Simulation summary

1. monoclinic HfO2 (space group P21/c, monoclinic), native oxygen interstitial, charge state +2, C1 symmetry: r²SCAN mean O–O distance (defect O to 2 neighbours) 1.482 angstrom, total magnetic moment (spin contribution) 0 μ_B
2. aqueous cleavage of the Hf-O bond of Hf(OH)3-OTi(OH)3 (a cluster model of doped or mixed HfO2) by OH⁻, hydrolytic pathway, 1 M etchant, 3 added explicit waters: PBE0-D3(BJ)/SMD//B3LYP-D4 (remark: this method missed its lab check; includes the metal's uptake of water; the metal may hold too few waters; forms with a further bridge, which can be much lower, were left out) relative Gibbs energy of the pre-reactive complex (25 °C, separated reactants as zero) -79.0 kJ mol⁻¹, Gibbs free energy of activation for Hf–O bond cleavage at 25 °C relative to the separated reactants -14.9 kJ mol⁻¹, Gibbs free energy change from the separated reactants to the product complex at 25 °C -42.8 kJ mol⁻¹
3. deprotonation of [MoO2(C2HO4)2(H2O)2] in water to give [MoO2(C2H2O4)(C2O4)(OH)]⁻, H2O and H⁺, ligand, in any protonation state: oxalate: ωB97M-V/SMD//B3LYP-D4 with 12 explicit outer waters (remark: this method missed its lab check; the method's mean absolute error on like measurements is 1.6 log units; a species often fell apart among outer waters) −log Ka at 25 °C -6.4, standard Gibbs free energy of reaction at 25 °C -36.7 kJ mol⁻¹
4. In-Zn-O in the amorphous phase (In:Zn at. ratio 1:3), O atom (neighbours Zn at 1.95 Å (which has 4 O), Zn at 1.99 Å (5 O), Zn at 2.05 Å (4 O), In at 2.31 Å (5 O); H at 2.22 Å; 2.22 Å from the defect) at interstitial H (charge 0; as H on metal; nearest metals Zn at 1.8 Å, Zn at 2.0 Å, In at 2.3 Å, In at 3.0 Å and Zn at 3.1 Å): HSE06 on r²SCAN geometries (remark: a learned potential made the glass; the structure isn't a minimum in HSE06; this form is never the stable one in HSE06) ¹⁷O isotropic hfcc -45.0 MHz, smallest-magnitude ¹⁷O A-tensor principal component -17.0 MHz, ¹⁷O HFC tensor principal value of intermediate magnitude -18.0 MHz, ¹⁷O hyperfine coupling Azz (largest-magnitude principal value) -99.0 MHz
5. a-SiO2 with an OH site density of 4.1 sites/nm², reaction O-[C3H9Si]* + InCp → O-In* + [C3H9Si]C5H5 (InCp = (cyclopentadienyl)indium) at a full inhibitor layer of (dimethylamino)trimethylsilane (bound by SiMe3(NMe2) + H* → SiC3H9* + C2H7N; 2.8 per nm²), 1.45 nm² surface unit cell, gas-phase pressure of 10 Pa: transition-state theory on HSE06-D3(BJ)//r²SCAN+rVV10 (remark: not checked against measurements; one patch of a glass that a learned potential made; the slab has a lower form; with estimated vibrations) lg(r_net / s⁻¹) per site, competing pathways excluded, T = 150 °C -24.0, lg(r_net / s⁻¹) per site, competing pathways excluded, T = 250 °C -19.2, lg(r_net / s⁻¹) per site, competing pathways excluded, T = 350 °C -16.0
6. gaseous ScI: r²SCAN-D4//PBE0-D3(BJ) (remark: a ground state's spin is unsure) S–T gap (positive when the singlet is lower) -10.9 kJ mol⁻¹
7. AlN, substitutional platinum impurity at the aluminum site, charge state 0, 3 unpaired spins, isotropic average: HSE06 (partly with r²SCAN force constants) + T-matrix and Boltzmann transport (remark: the same calculation in r2SCAN missed its lab check; leaves out scattering by the defect's spin or reorientation) lattice thermal conductivity at room temperature for a defect concentration of 1 × 10¹⁷ cm⁻³ 336 W/(m K), lattice thermal conductivity at room temperature for a defect concentration of 1 × 10¹⁸ cm⁻³ 318 W/(m K), κL at room temperature with 1 × 10¹⁹ defects/cm³ 257 W/(m K), lattice contribution to the thermal conductivity at room temperature with 1 × 10²⁰ defects per cm³ 122 W/(m K), 300 K lattice thermal conductivity at a defect density of 1E21 cm-3 28.7 W/(m K)
8. the reaction CCC(CH3)CO* + O* → CCC(CH2)CO* + OH* on Ru(10-15): RPBE//rev-vdW-DF2 (remark: not checked against measurements) ΔE of reaction with adsorbates at infinite separation 0.56 eV
9. reaction C2* → 2 C* on Si-terminated PtSi(011) (axes b < a < c): RPBE//rev-vdW-DF2 (remark: not checked against measurements) ΔE of reaction with adsorbates at infinite separation 1.75 eV
10. cubic BP, chlorine at an interstitial site, chemical potentials referenced to the elemental phases: HSE06 (remark: a lower state may be missing; not checked against measurements) defect formation energy at mid-gap 7.61 eV, energetically most favorable charge state, Fermi level halfway between VBM and CBM 1 e, formation energy at the VBM for charge state +1 6.63 eV, formation energy at the VBM for charge state 0 8.01 eV
11. vacant O site in low-density amorphous InGaZnO4 (mass density 4.75 g/cm³): r²SCAN (remark: a learned potential made the glass; not checked against measurements; the RPA puts such levels lower in energy) standard deviation over samples of the +2/0 occupancy level, each charge at its most stable site 0.07 eV
12. CoCp(CO)2 adsorbed on Si(100)-(2×1), with one NH2 and one H on each dimer, and every NH2 on the same side of the row, molecularly adsorbed at 0.85 per nm²: r²SCAN+rVV10 adsorption-induced deformation energy of the surface 0.06 eV, deformation energy of the adsorbate 0.00 eV, interaction energy (E_int) of the distorted fragments, adsorbate and surface -0.63 eV, Ec^nl contribution to E_ads -0.35 eV